Computed values

Compound	Symmetry	System	Functional	Remark	ΔE_f [eV]
V2FeGa	Ama2, orthorhombic	neutral antisite vanadium on the Ga sublattice, 32-atom cell, chemical potentials of the pure elements	LDA	doubtful: it includes the strain energy of another functional's geometry	0.85
ZrNiCu4	F-43m	neutral Ni-on-Cu antisite, 24-atom cell, from the pure elements	r²SCAN	-	-0.15
Zr8N2O	C2/m	neutral N vacancy, 33-atom cell, from the pure elements	BEEF-vdW	doubtful: it includes the strain energy of another functional's geometry	3.94
Ta5V5Si6	Amm2	neutral Ta vacancy (next to 5 Si, 6 Ta and 4 V), 32-atom cell, from the pure elements	MACE-MPA-0 (machine-learned potential)	-	3.00
In3Ga4PAs6	R3m, rhombohedral	neutral antisite Ga on the In sublattice (site 1 of 3), 42-atom cell, chemical potentials of the pure elements	HSE06	doubtful: it includes the strain energy of another functional's geometry	-0.40
VMo2TaS8	Imm2, orthorhombic	neutral antisite Ta on the Mo sublattice, 24-atom cell, chemical potentials of the pure elements	r²SCAN+rVV10	doubtful: it includes the strain energy of another functional's geometry	-0.62
TaNb7As3P5	C2	neutral P vacancy (site 3 of 3), 32-atom cell, from the pure elements	r²SCAN+D3(BJ)-ATM	-	4.88
ordered Ta2.5Nb0.5Rh	P-4m2, tetragonal	neutral vacancy on the Ta sublattice (site 2 of 2), 32-atom cell, chemical potentials of the pure elements	PBEsol	-	3.35
Pd6CuGa	P4/mmm	neutral N interstitial, 32-atom cell, from the pure elements	HSE06	doubtful: it includes the strain energy of another functional's geometry	2.12
CaLaCo4	F-43m	neutral Co-on-Ca antisite, 24-atom cell, from the pure elements	r²SCAN+rVV10	-	0.20
Ti3Ir	Fm-3m	neutral Ti vacancy (next to 8 Ti), 32-atom cell, Ir-rich	PBEsol	-	0.05
InAl5P3Sb3	P3m1, trigonal	neutral vacancy on the Sb sublattice (site 1 of 3), 48-atom cell, chemical potentials of the pure elements	vdW-DF-cx	doubtful: it includes the strain energy of another functional's geometry	0.93
Pd5AuCu2	I4/mmm, tetragonal	neutral N interstitial, 32-atom cell, chemical potentials of the pure elements	vdW-DF2	doubtful: it includes the strain energy of another functional's geometry	3.23
ordered CdS0.5Se0.5	P-1, triclinic	neutral vacancy on the Cd sublattice (next to 2 S and 4 Se), 36-atom cell, chemical potentials of the pure elements	SG4	doubtful: it includes the strain energy of another functional's geometry	2.09
ordered In0.25Ga0.75S	R3m, rhombohedral	neutral vacancy on the S sublattice (site 2 of 4), 32-atom cell, chemical potentials of the pure elements	vdW-DF-C09	doubtful: it includes the strain energy of another functional's geometry	1.99
Y6PSe3S2	C2/m, monoclinic	neutral antisite Se on the S sublattice, 36-atom cell, chemical potentials of the pure elements	PET-OMAD-S (machine-learned potential)	-	0.63